Simulation summary

When P4/mmm MnIr(112) on Fm-3m YP(100) is calculated with r²SCAN+rVV10, the work of separation (WoS) is 2.81 J/m2, the d$_{min}$ (film–substrate) is 2.28 Å and the contact potential V$_c$ is 0.31 eV. We ran r²SCAN+rVV10 on ferroelectric orthorhombic HfO$_2$ (100) with an A15 W (100) overlayer (remark: this method failed a lab check: work of separation) and found that its work of separation (WoS) is 2.73 J/m2. We ran r²SCAN+rVV10 on Au(111) on HfO2(110) (polar orthorhombic hafnia structure) (remark: this method failed a lab check: a work of adhesion's change between two substrates) and found that its interfacial cleavage energy is 1.04 J/m2, its work of adhesion (limited to the metal's work of cohesion) is 1.04 J/m2 and its equilibrium contact angle is 98 °. We ran r²SCAN+rVV10 on corundum-type Mg$_4$Nb$_2$O$_9$ (0001) with a rhombohedral As (0001) overlayer (remark: this method failed a lab check: work of separation) and found that its work of separation (WoS) is 0.43 J/m2. We ran r²SCAN+rVV10 on hexagonal WS$_2$ (0001) with a rhombohedral GeSb$_2$Te$_4$ (0001) overlayer and found that its work of separation (WoS) is 0.28 J/m2, its d$_{min}$ (film–substrate) is 3.49 Å and its interface dipole barrier is -0.08 eV. When chalcopyrite-type ZnSnSb$_2$ (110) with a tetragonal TaP (101) overlayer is calculated with r²SCAN+rVV10 (remark: this method failed a lab check: work of separation), the work of separation (WoS) is 1.63 J/m2. We ran r²SCAN+rVV10 on monoclinic CaGa$_4$O$_7$ (20-1) with a hexagonal WSe$_2$ (0001) overlayer and found that its work of separation (WoS) is 0.05 J/m2, its d$_{min}$ (film–substrate) is 2.65 Å and its interface dipole barrier is -1.29 eV. When cubic BaO (100) with an orthorhombic K$_2$PtS$_2$ (001) overlayer is calculated with r²SCAN+rVV10, the work of separation (WoS) is 0.39 J/m2, the d$_{min}$ (film–substrate) is 2.55 Å and the interface dipole barrier is -1.04 eV. We ran r²SCAN+rVV10 on Pmmn CuTe(001) on Fm-3m HoN(100) (remark: this method failed a lab check: work of separation) and found that its work of separation (WoS) is 0.55 J/m2. When orthorhombic HfGeTe$_4$ (010) with a TiO$_2$ (112) (I4$_1$/amd) overlayer is calculated with r²SCAN+rVV10, the work of separation (WoS) is 0.20 J/m2, the d$_{min}$ (film–substrate) is 3.05 Å and the interface dipole barrier is 0.76 eV. When orthorhombic Ba$_2$PdF$_6$ (100) with a B1 LiH (100) overlayer is calculated with r²SCAN+rVV10, the work of separation (WoS) is 0.46 J/m2, the d$_{min}$ (film–substrate) is 1.86 Å and the interface dipole barrier is -0.29 eV. When Ca (001) bonded to LaScO$_3$ (100) is calculated with r²SCAN+rVV10 (remark: this method failed a lab check: a work of adhesion's change between two substrates), the interfacial cleavage energy is 1.06 J/m2, the work of adhesion (limited to the metal's work of cohesion) is 1.06 J/m2 and the equilibrium contact angle is 23 °.